| Crystal | Space group | System | Method | Remark | Result |
|---|---|---|---|---|---|
| monoclinic HfO$_{2}$ | - | defect pair of a Sr atom occupying a Hf lattice site and an O vacancy (SrHf–VO) | HSE06 | - | pairing energy (isolated defects minus complex) for E$_{F}$ at midgap 1.98 eV; pairing energy (isolated defects minus complex) for E$_{F}$ at the CBM -0.06 eV |
| AgGa$_{2}$AsSe$_{2}$ | I$\bar{4}$m2 | Ag antisite on the Ga site (AgGa) | r2SCAN+rVV10 with HSE06 band edges | further charges may be stable | N$_{unpaired}$ (q = 0) 0.00; N$_{unpaired}$ (q = -1) 1; N$_{unpaired}$ (q = -2) 0.00 |
| Mg$_{2}$HgZnSe$_{4}$ | I$\bar{4}$2m | Al atom occupying a Zn lattice site (AlZn) | HSE06 | - | (+/0) donor level above the valence band 2.11 eV; (+/0) donor level below the conduction band 0.02 eV |
| HfZrO$_{4}$ | Pc | defect pair of a W atom occupying a Hf lattice site and an O vacancy (WHf–VO), chemically ordered alloy | HSE06 | some electrons of W_Hf–v_O(-4) may be the host's own | total spin moment for q = -4 0 Bohr magnetons |
| ZnGa$_{3}$ON$_{3}$ | P1 | S atom occupying a N lattice site (SN), 1a site (0.15, 0.33, 0.44), in equilibrium with the host's decomposition products | r2SCAN with HSE06 band edges | further charges may be stable | formation energy (E$_{F}$ = E$_{g}$/2) 1.19 eV |
| Te | R$\bar{3}$ | (02$\bar{2}$1)-oriented surface, outermost layer Te, subsurface Te | r2SCAN+rVV10 | - | vertical relaxation of surface tellurium (negative towards the centre of the slab) -0.06 Å |
| BaGeTeO$_{6}$ | P$\bar{6}$c2 | Sb atom occupying a Te lattice site (SbTe), at the allowed chemical potentials that minimize its formation energy | r2SCAN with HSE06 band edges | further charges may be stable | formation energy (E$_{F}$ = E$_{g}$/2) 0.96 eV |
| monoclinic ZrO$_{2}$ | P2$_{1}$/c | defect pair of an Al atom occupying a Zr lattice site and an Al atom occupying a Zr lattice site (AlZr–AlZr) | HSE06 | the host may rearrange around Al_Zr–Al_Zr(+1); a lower state of Al_Zr–Al_Zr(+1) may be missing; shallow levels aren't counted | upper limit of the stable charge-state range 1 e |
| Y$_{2}$PdAu | P2$_{1}$/m | (001)-oriented surface, outermost layer Y, subsurface Pd | r²SCAN | - | vertical relaxation of surface yttrium (negative towards the centre of the slab) -0.20 Å |
| Mn$_{2}$GeS$_{4}$ | Pnma | neutral S vacancy (VS), Wyckoff 4c, x = 0.09, y = 0.25, z = 0.78, sulfur-rich | r²SCAN | - | formation energy before geometry optimization 2.51 eV; change in net magnetisation 0.0 Bohr magnetons |
| GeAsTe2 | Pmmm | (001) surface, ending in half a plane of GeTe over AsTe | r2SCAN+rVV10 | - | γ$_{surf}$ 0.38 J m-2 |
| Mo$_{2}$RhIr | Pmm2 | (010)-oriented surface, outermost layer MoRh, subsurface MoIr and, on the other side, outermost layer MoIr, subsurface MoRh | r²SCAN | - | averaged surface energy E$_{surf}$ 2.62 J m-2; directionally averaged mean tensile surface stress f 2.4 N/m |
| Ta$_{3}$S$_{2}$ | Aem2 | dilute Al impurity | r²SCAN | it replaces Ta | enthalpy of dissolution per solute atom at saturation 0.50 eV; volume difference relative to the pure host -4.7 Å³ per solute atom |
| Sc6Ru7Ga16 | Fm-3m | neutral Sc vacancy, Sc-rich | r²SCAN | - | formation energy before geometry optimization 2.98 eV; change in net magnetisation 0.0 Bohr magnetons |
| anti-Th3P4-type Pr$_{4}$Bi$_{3}$ | - | (110)-oriented surface, outermost layer Pr, subsurface Bi | r2SCAN+rVV10 | - | E$_{vac}$ − E$_{F}$ 3.15 eV |
| Ca$_{3}$Cu$_{2}$Al$_{7}$ | R$\bar{3}$m | (10$\bar{1}$1)-oriented surface, outermost layer half a layer of Ca, subsurface Al, Ca and Cu | r²SCAN | - | γ$_{surf}$ 1.07 J m-2 |